According to GGA-PBEsol, neutral Ti on the Al site (Ti_Al) (site 1 of 3) in Al5Ru6Ti [I4/mmm, no. 139] (24-site supercell) has a density of states within about 0.4 eV of the Fermi level of 0.663 states/eV per atom.
At the HSEsol level, a neutral Ti vacancy defect (v_Ti) in Ga2TiMg [P4/mmm, no. 123] (32-site supercell) shows a density of states within about 0.4 eV of the Fermi level of 0.328 states/eV per atom.
At the HSE level, GaTi2C MAX phase shows a density of states within about 0.4 eV of the Fermi level of 0.261 states/eV per atom.
At the r²SCAN level, a Cl-for-N substitution (Cl_N) in RhCaN [P4/mmm, no. 123] (1 out of 8) shows a density of states within about 0.4 eV of the Fermi level of 0.407 states/eV per atom.
According to vdW-DF3-opt1, a Ru-for-Ta substitution (Ru_Ta) (site 2 of 2) in 4Hb-TaSe2 [P6_3/mmc, no. 194] (1 out of 12) has a density of states within about 0.4 eV of the Fermi level of 0.401 states/eV per atom.
According to rVV10, a W-for-Hf substitution (W_Hf) in Hf2Mg3 [R-3m, no. 166] (1 out of 14) has a density of states within about 0.4 eV of the Fermi level of 0.680 states/eV per atom.
At the GGA-PBEsol level, Cd substituting for Sr in infinite-layer SrCuO2 [P4/mmm] (1 in 8) shows a density of states within about 0.4 eV of the Fermi level of 0.215 states/eV per atom.
According to GGA-PBEsol, a Pb-for-Rh substitution (Pb_Rh) in B2 InRh (1 out of 16) has a density of states within about 0.4 eV of the Fermi level of 0.520 states/eV per atom.
At the AM05 level, a neutral Sr-on-Mg antisite (site 1 of 3) in SrMg6Al2 [P4/mmm] (72-atom cell) shows a density of states within about 0.4 eV of the Fermi level of 0.454 states/eV per atom.
At the r²SCAN level, a Ge-for-Pd substitution (Ge_Pd) in orthorhombic PdSi (1 out of 16) shows a density of states within about 0.4 eV of the Fermi level of 0.312 states/eV per atom.
According to HSE, a neutral Te vacancy defect (v_Te) in NiAgTe2 [R-3m, no. 166] (28-site supercell) has a density of states within about 0.4 eV of the Fermi level of 0.392 states/eV per atom.
According to r2SCAN+SOC, Ga3Ag3Mg [R-3m, no. 166] has a density of states within about 0.4 eV of the Fermi level of 0.296 states/eV per atom.
According to OFR2, a neutral Ru vacancy defect (v_Ru) in RuSr2LiO6 [Fm-3m, no. 225] (40-site supercell) has a density of states within about 0.4 eV of the Fermi level of 0.645 states/eV per atom.
At the r2SCAN+rVV10 level, Mn substituting for Nb in CrTa2NbC4 [R3m] (1 in 4) shows a density of states within about 0.4 eV of the Fermi level of 0.338 states/eV per atom, a spin polarisation near the Fermi level of 18.08 %, a net spin moment of the cell of 12.88 μB and a largest spin moment on one atom of 3.294 μB.
According to LDA, Au2Hf8SiGeC4 [Imm2, no. 44] has a density of states within about 0.4 eV of the Fermi level of 0.451 states/eV per atom.
At the SG4 level, neutral Pd on the Ag site (Pd_Ag) in Sn2Cu4AgPd [Pm, no. 6] (32-site supercell) shows a density of states within about 0.4 eV of the Fermi level of 0.326 states/eV per atom.